DFT results

vanadium aluminum carbide (V₂AlC) (space group R3m) was studied in r²SCAN, where its ħω_p equals 4.2 eV, its rms Fermi velocity equals 0.34 ×10⁶ m/s, its total density of states at E_F (spin up + spin down) equals 0.68 per eV per atom, its λ_e-ph equals 0.39, its transport EPC parameter equals 0.41 and its phonon energy ħω where cumulative λ_tr(ω) reaches λ_tr/2 equals 33 meV.

Within r²SCAN, SrZr₄Se₈ (space group R-3m) is found to have an ω_p (E ∥ a) of 3.3 eV and a plasma frequency ω_p along c of 0.83 eV.

Hf4AlC2S (space group P-6m2) was studied in r²SCAN, where its ħω_p equals 3.2 eV, its rms Fermi velocity equals 0.57 ×10⁶ m/s, its electron–phonon coupling-weighted log-average phonon energy ħω_log equals 22 meV, its coupling-weighted RMS phonon energy equals 32 meV, its λ⟨ω²⟩ equals 180 meV² and its phonon energy at which the cumulative electron-phonon coupling λ(ω) reaches half its total equals 20 meV.

MgZrNi4 (space group F-43m) was studied in r²SCAN, where its ħω_p equals 2.7 eV, its rms Fermi velocity equals 0.29 ×10⁶ m/s, its total density of states at E_F (spin up + spin down) equals 0.42 per eV per atom, its λ_e-ph equals 0.14, its transport EPC parameter equals 0.15 and its phonon energy ħω where cumulative λ_tr(ω) reaches λ_tr/2 equals 18 meV.

Hf3Rh2In3 (space group P-62m) was studied in r²SCAN, where its ω_p (E ∥ a) equals 2.5 eV and its plasma frequency ω_p along c equals 5.2 eV.

SrAuAl₆ (space group P4/mmm) was studied in r²SCAN, where its ω_p (E ∥ a) equals 4.6 eV and its plasma frequency ω_p along c equals 4.0 eV.

Within PBEsol + spin-orbit coupling, Nb₂MoSn (space group P4₂/mmc) is found to have a ħω_p of 2.2 eV, an rms Fermi velocity of 0.27 ×10⁶ m/s, a total density of states at E_F (spin up + spin down) of 0.48 per eV per atom, a λ_e-ph of 0.43, a transport EPC parameter of 0.46 and a phonon energy ħω where cumulative λ_tr(ω) reaches λ_tr/2 of 21 meV.

Within r²SCAN, Pd₃S (space group Cmcm) is found to have an ω_p (E ∥ a) of 3.6 eV, a plasma energy ħω_p in the b direction of 2.1 eV and a plasma frequency ω_p along c of 2.4 eV.

Within r²SCAN, Nd₂RhSi₃ (space group P6/mmm) is found to have a ħω_p of 3.0 eV, an rms Fermi velocity of 0.38 ×10⁶ m/s, a total density of states at E_F (spin up + spin down) of 0.51 per eV per atom, a λ_e-ph of 0.47, a transport EPC parameter of 0.46 and a phonon energy ħω where cumulative λ_tr(ω) reaches λ_tr/2 of 17 meV.

TiPt₈ (space group I4/mmm) was studied in r²SCAN, where its ħω_p equals 6.0 eV, its rms Fermi velocity equals 0.46 ×10⁶ m/s, its electron–phonon coupling-weighted log-average phonon energy ħω_log equals 13 meV, its coupling-weighted RMS phonon energy equals 14 meV, its λ⟨ω²⟩ equals 75 meV² and its phonon energy at which the cumulative electron-phonon coupling λ(ω) reaches half its total equals 13 meV.

YPt₅Al₂ (space group I4/mmm) was studied in r²SCAN, where its ħω_p equals 4.1 eV, its rms Fermi velocity equals 0.72 ×10⁶ m/s, its total density of states at E_F (spin up + spin down) equals 0.20 per eV per atom, its λ_e-ph equals 0.16, its transport EPC parameter equals 0.15 and its phonon energy ħω where cumulative λ_tr(ω) reaches λ_tr/2 equals 12 meV.

Within r²SCAN, Lu₃NiGa₅ (space group P-62m) is found to have a ħω_p of 3.0 eV, an rms Fermi velocity of 0.51 ×10⁶ m/s, a total density of states at E_F (spin up + spin down) of 0.25 per eV per atom, a λ_e-ph of 0.22, a transport EPC parameter of 0.22 and a phonon energy ħω where cumulative λ_tr(ω) reaches λ_tr/2 of 16 meV.